Q: What does r2SCAN meta-GGA give for SmMoO3 (space group Pnma)?
A: The crystal density is 7.76 g/cm³ and the energy relative to competing phases is 107 meV/atom.

Q: What does DFT (PBE) give for B2 TiZn (space group Pm-3m)?
A: The crystal density is 6.05 g/cm³, the energy relative to competing phases is -15 meV/atom, the atomisation energy per atom is 3.39 eV per atom and the density of states at the Fermi level is 0.25 per eV per atom.

Task: estimate the r2SCAN meta-GGA result for Cs2InBi (space group I-4) (non-spin-polarized).
Answer: crystal density 4.67 g/cm³ and atomisation energy per atom 1.89 eV per atom

Q: What does r2SCAN meta-GGA give for Sr2Sn (space group Pnma)?
A: The crystal density is 4.25 g/cm³, the energy relative to competing phases is -66 meV/atom and the atomisation energy per atom is 3.04 eV per atom.
Experiment gives it a density of 4.29 g/cm³ (NiSiTi type, X-ray diffraction).

Task: estimate the r2SCAN meta-GGA result for TiFeCo4Si2 (space group R-3m).
Answer: crystal density 7.25 g/cm³, atomisation energy per atom 5.23 eV per atom and density of states at the Fermi level 0.209 per eV per atom

Q: What does DFT (PBE) give for Tl3VO4 (space group R3m)?
A: The crystal density is 7.18 g/cm³, the energy relative to competing phases is 18 meV/atom and the atomisation energy per atom is 4.53 eV per atom.

Q: What does r²SCAN+U give for BeFe2O4 (space group C2)?
A: The crystal density is 4.02 g/cm³ and the energy relative to competing phases is 267 meV/atom.

Task: estimate the r2SCAN meta-GGA result for CsRbPtAs2 (space group Cmcm).
Answer: crystal density 5.65 g/cm³, energy relative to competing phases 26 meV/atom and atomisation energy per atom 3.19 eV per atom

Q: What does r2SCAN meta-GGA give for V3Re (space group Fm-3m)?
A: The crystal density is 10.46 g/cm³, the energy relative to competing phases is 0 meV/atom, the atomisation energy per atom is 5.70 eV per atom and the density of states at the Fermi level is 0.96 per eV per atom.

Task: estimate the r2SCAN meta-GGA result for Na2Sn3 (space group P4_132).
Answer: crystal density 4.55 g/cm³, atomisation energy per atom 2.48 eV per atom and density of states at the Fermi level 0.33 per eV per atom

Task: estimate the DFT (PBEsol) result for PmAg5Zn (space group P4_2/mmc).
Answer: crystal density 9.62 g/cm³ and density of states at the Fermi level 0.42 per eV per atom

Q: What does r2SCAN meta-GGA give for HfRhPb (space group F-43m)?
A: The crystal density is 12.48 g/cm³, the energy relative to competing phases is 145 meV/atom, the atomisation energy per atom is 5.36 eV per atom and the density of states at the Fermi level is 1.10 per eV per atom.

Task: estimate the r²SCAN+U result for K2VO3 (space group Cmcm).
Answer: crystal density 3.18 g/cm³

Q: What does r²SCAN+rVV10 give for KCuSb2Se4 (space group Cmcm)?
A: The crystal density is 5.33 g/cm³, the energy relative to competing phases is 31 meV/atom and the atomisation energy per atom is 3.18 eV per atom.

Task: estimate the r2SCAN meta-GGA result for La2CdSe4 (space group I-42d).
Answer: crystal density 6.26 g/cm³, energy relative to competing phases 90 meV/atom and atomisation energy per atom 4.53 eV per atom
As measured, La2CdSe4 (Th3P4 type, I-43d) has a density of 6.58 g/cm³ (X-ray density).

Task: estimate the DFT (PBE) result for Ba2ThS6 (space group P4_2/nmc).
Answer: crystal density 4.69 g/cm³, energy relative to competing phases -6 meV/atom and atomisation energy per atom 4.84 eV per atom

Q: What does r2SCAN meta-GGA give for CoTcO3 (space group C2/c)?
A: The crystal density is 6.50 g/cm³, the energy relative to competing phases is 71 meV/atom and the atomisation energy per atom is 5.31 eV per atom.

Q: What does r²SCAN+rVV10 give for RbMoRe2As3 (space group Immm)?
A: The crystal density is 7.81 g/cm³, the energy relative to competing phases is 134 meV/atom, the atomisation energy per atom is 4.74 eV per atom and the density of states at the Fermi level is 0.25 per eV per atom.

Task: estimate the r2SCAN meta-GGA result for H2O (space group Cmc21).
Answer: crystal density 0.99 g/cm³, energy relative to competing phases -351 meV/atom and atomisation energy per atom 3.54 eV per atom
When H2O (Cmc21) is measured, the density is 0.92 g/cm³ (ice XI (orthorhombic)). When H2O (hexagonal, P63/mmc) is measured, the cohesive energy is 3.3365 eV per atom (0 K).

Task: estimate the r2SCAN meta-GGA result for Fe7Rh (space group P4/mmm).
Answer: crystal density 8.41 g/cm³, energy relative to competing phases 6 meV/atom, atomisation energy per atom 4.84 eV per atom and density of states at the Fermi level 0.63 per eV per atom

Task: estimate the optB86b-vdW result for InIBr2 (space group C2/m).
Answer: crystal density 4.19 g/cm³ and energy relative to competing phases 78 meV/atom

Q: What does r2SCAN meta-GGA give for Li2Be(CO3)2 (space group R3)?
A: The crystal density is 2.22 g/cm³ and the atomisation energy per atom is 5.48 eV per atom.

Task: estimate the r²SCAN+rVV10 result for Mg8Zr2As3Se7 (space group R3m) (non-spin-polarized).
Answer: crystal density 4.72 g/cm³, atomisation energy per atom 4.08 eV per atom and density of states at the Fermi level 0.12 per eV per atom

Task: estimate the r²SCAN+rVV10 result for Y2Th4Ni2Zn (space group Immm).
Answer: crystal density 9.41 g/cm³, energy relative to competing phases 103 meV/atom, atomisation energy per atom 5.24 eV per atom and density of states at the Fermi level 1.00 per eV per atom

Task: estimate the r2SCAN meta-GGA result for MnCrO4 (space group P2_1/c).
Answer: crystal density 5.10 g/cm³, energy relative to competing phases 20 meV/atom and atomisation energy per atom 5.09 eV per atom

Q: What does r²SCAN+rVV10 give for Ba3Eu2O5Br (space group Pmmm)?
A: The crystal density is 5.96 g/cm³, the atomisation energy per atom is 5.40 eV per atom and the density of states at the Fermi level is 0.68 per eV per atom.

Task: estimate the r²SCAN+rVV10 result for In2Ta3Cl9 (space group C2/m).
Answer: crystal density 5.24 g/cm³, energy relative to competing phases -17 meV/atom and atomisation energy per atom 4.43 eV per atom

Task: estimate the r2SCAN meta-GGA result for W7Al (space group P4/mmm).
Answer: crystal density 17.31 g/cm³, atomisation energy per atom 7.36 eV per atom and density of states at the Fermi level 0.528 per eV per atom

Task: estimate the r²SCAN+rVV10 result for Ba2HgAs2 (space group I4/mmm).
Answer: crystal density 5.59 g/cm³, energy relative to competing phases 72 meV/atom and atomisation energy per atom 3.28 eV per atom

Q: What does r²SCAN+U give for Co4O(PO4)2Cl (space group C2)?
A: The crystal density is 4.06 g/cm³ and the energy relative to competing phases is 28 meV/atom.

Q: What does DFT (PBE) give for UAs (space group Pm-3m)?
A: The crystal density is 12.00 g/cm³, the energy relative to competing phases is 144 meV/atom, the atomisation energy per atom is 5.21 eV per atom and the density of states at the Fermi level is 1.22 per eV per atom.
Measurements on UAs (Fm-3m) find a cohesive energy of 1046 kJ/mol (heats of formation). Measurements on UAs (NaCl type, Fm-3m) find a density of 10.81 g/cm³.

Task: estimate the r²SCAN+rVV10 result for Bi2ICl (space group C2/m).
Answer: crystal density 6.83 g/cm³, energy relative to competing phases 18 meV/atom and atomisation energy per atom 2.52 eV per atom